DFT results

Task: estimate the DFT (r2SCAN) result for CuPt-ordered GaAs$_{0.5}$P$_{0.5}$ (remark: signs depend on the cell's orientation).
Answer: nonlinear optical coefficient d$_{33}$ 74.6 pm/V, nonlinear optical coefficient d$_{22}$ -53.1 pm/V and nonlinear optical coefficient d$_{31}$ -38.0 pm/V

Task: estimate the r²SCAN + spin-orbit coupling result for electrons in BiCdS2Br (C2/m).
Answer: S (300 K, doping 1e+18 cm⁻³) -534 μV K⁻¹, S (300 K, doping 1e+19 cm⁻³) -338 μV K⁻¹, S (300 K, doping 1e+20 cm⁻³) -163 μV K⁻¹ and S (300 K, doping 1e+21 cm⁻³) -28 μV K⁻¹

Task: estimate the HSE06 + spin-orbit coupling result for Be$_2$SnSiAs$_4$ (I$\bar{4}$).
Answer: Seebeck coefficient along a at zero doping and T = 600 K -99 μV K⁻¹, Seebeck coefficient along a at zero doping and T = 900 K -42 μV K⁻¹, thermoelectric power of the undoped crystal parallel to the c axis at 600 K 429 μV K⁻¹ and thermoelectric power of the undoped crystal parallel to the c axis at 900 K 364 μV K⁻¹

Q: What does DFT (r2SCAN) give for raspite (PbWO$_4$) (600 K)?
A: The cubic force at classical thermal amplitudes (% of harmonic) is 20, the percent 4-phonon contribution to τ⁻¹ of heat-carrying phonons is 21 and the Wigner coherence term as a percentage of total κ$_L$ is 48.

Task: estimate the r²SCAN + spin-orbit coupling result for holes in HgC12N6H8Br2 (P-1) (remark: The undoped crystal's own electrons and holes change the coefficient by 10 μV/K or more up to 10¹⁸ per cm³ at 900 K, and the second set's often at heavier doping and lower temperature too. Those values hang on the gap, and on giving electrons and holes the same relaxation time. r2SCAN usually makes a gap too narrow. HSE06 gives these bands a gap of 2.51 eV).
Answer: S (900 K, doping 1e+18 cm⁻³) 712 μV K⁻¹, S (900 K, doping 1e+19 cm⁻³) 537 μV K⁻¹, S (900 K, doping 1e+20 cm⁻³) 338 μV K⁻¹ and S (900 K, doping 1e+21 cm⁻³) 134 μV K⁻¹

Task: estimate the r²SCAN+U result for BaCr2(P2O7)2 (P-1).
Answer: rms displacement u$_{rms}$ of P along [100] at T = 298 K 0.067 Å, b-axis RMS displacement of P at 298 K 0.065 Å, square root of the c-axis mean-square displacement (MSD) of P at 298 K 0.065 Å, rms displacement u$_{rms}$ of O along [100] at T = 298 K 0.088 Å, b-axis RMS displacement of O at 298 K 0.086 Å and square root of the c-axis mean-square displacement (MSD) of O at 298 K 0.086 Å

Task: estimate the HSE06 + spin-orbit coupling result for PtSiSb (Pbca).
Answer: intrinsic Seebeck coefficient at 300 K with DOS scattering 396 μV K⁻¹, intrinsic Seebeck coefficient at 600 K with DOS scattering 71 μV K⁻¹ and intrinsic Seebeck coefficient at 900 K with DOS scattering -7 μV K⁻¹

Q: What does r²SCAN and HSE06 give for Sr$_5$O(PO$_4$)$_3$ (P6$_3$/m)?
A: The strongest infrared line wavenumber is 1012 cm^-1, the absolute infrared intensity of the most intense band is 4381 km/mol, the ΣI_IR is 11734 km/mol and the highest polar LO phonon frequency is 1104 cm^-1.

Q: What does HSE06 + spin-orbit coupling give for holes in YAsSe (Pnma)?
A: The (S²σ/τ)_max at T = 300 K is 11 ×10¹⁰ W/(m K² s), the (S²σ/τ)_max at T = 600 K is 31 ×10¹⁰ W/(m K² s) and the (S²σ/τ)_max at T = 900 K is 48 ×10¹⁰ W/(m K² s).

Q: What does DFT (r2SCAN) give for Sr$_2$YZrO$_6$ (P2$_1$/c)?
A: The average self-force constant of Sr is 85 N/m, the average self-force constant of Y is 175 N/m, the average self-force constant of Zr is 143 N/m and the average self-force constant of O is 127 N/m.

Task: estimate the hybrid DFT (HSE06) result for CrTiF₅ (chromium titanium fluoride) (C2/m, #12).
Answer: high-frequency relative permittivity 2.29, refr. index 1.51, optical anisotropy Δn 0.052, reflectance in the transparent region below the gap 0.042 and electronic polarisability 7.25 Å³ per formula unit

Task: estimate the DFT (r2SCAN) result for elpasolite Rb$_2$NaErF$_6$ (remark: has imaginary modes).
Answer: high-frequency relative permittivity 2.06, lattice contribution to the static dielectric constant 7.63, refr. index 1.44, optical anisotropy Δn 0.000, reflectance in the transparent region below the gap 0.032 and electronic polarisability 10.5 Å³ per formula unit

Q: What does DFT (r2SCAN) give for low-temperature monoclinic BaBiO3 (P21/c)?
A: The mean phonon frequency ⟨ω⟩ for Ba atoms is 91 cm^-1, the mean phonon frequency ⟨ω⟩ for Bi atoms is 134 cm^-1 and the mean phonon frequency ⟨ω⟩ for O atoms is 298 cm^-1.

Task: estimate the r²SCAN+rVV10 result for MgSe (R3m).
Answer: specific heat capacity at constant volume c$_V$ (T = 298 K) 0.443 J/g·K

Task: estimate the HSE06 + spin-orbit coupling result for holes in Cs$_3$OCl (Pnma) (remark: The holes are so heavy that they may hop rather than move in bands, which the calculation assumes).
Answer: S (300 K, doping 1e+18 cm⁻³) 773 μV K⁻¹, S (300 K, doping 1e+19 cm⁻³) 574 μV K⁻¹, S (300 K, doping 1e+20 cm⁻³) 375 μV K⁻¹ and S (300 K, doping 1e+21 cm⁻³) 173 μV K⁻¹

Task: estimate the DFT (r2SCAN) result for hexagonal GdInO$_3$.
Answer: one-dimensional r.m.s. amplitude of vibration of gadolinium atoms at 298 K 0.066 Å, one-dimensional r.m.s. amplitude of vibration of indium atoms at 298 K 0.066 Å and one-dimensional r.m.s. amplitude of vibration of oxygen atoms at 298 K 0.078 Å